First-principles data

Q: What does r²SCAN+U+rVV10 shifted to the HSE06 gap give for MnGe3I8 [R-3m]?
A: The n$_{⊥c}$ (λ = 589 nm) is 2.93 and the RI at 589 nm (along c) is 2.74.

Task: estimate the r²SCAN shifted to the HSE06 gap result for Hf$_{2}$ON$_{2}$ [C2/m, no. 12].
Answer: n (λ = 589 nm, E at 41° to c) 2.39, index of refraction at 16° to the a-axis for a wavelength of 589 nm 2.55 and real part of the refractive index for E ∥ b at 589 nm 2.95

Q: What does r²SCAN shifted to the HSE06 gap give for K3Nd2ErO6 [C2/m]?
A: The refractive index at 589 nm normal to the ab plane is 1.80, the n$_{a}$(589 nm) is 1.89 and the real part of the refractive index for E ∥ b at 589 nm is 1.89.

Task: estimate the r²SCAN+rVV10 shifted to the HSE06 gap result for Mg$_{2}$HgCdSe$_{4}$ [I-42m, no. 121].
Answer: n$_{⊥c}$ (λ = 589 nm) 2.72 and RI at 589 nm (along c) 2.68